Within PBE, AgCrS2 (C2/m) is found to have a formation energy of -0.52 eV per atom.
Ti3V2Ir2Si (P-4m2) was studied in PBE, where its formation energy equals -0.57 eV per atom.
BeAlO(BO3) (P2_1) was studied in HSE06, where its formation energy equals -2.65 eV per atom.
Within r2SCAN+rVV10, Rb3CuSnO5 (P2_1/m) is found to have a formation energy of -1.51 eV per atom.
Within r²SCAN, Sc2Ti2Mn3Fe5 (P-6m2) is found to have a formation energy of -0.13 eV per atom.
KFeAs (P4/nmm) was studied in r²SCAN, where its formation energy equals -0.38 eV per atom.
CrVBr6 (Fdd2) was studied in r2SCAN+U, where its formation energy equals -1.02 eV per atom.
KInOF2 (P4/mmm) was studied in r²SCAN, where its formation energy equals -2.48 eV per atom.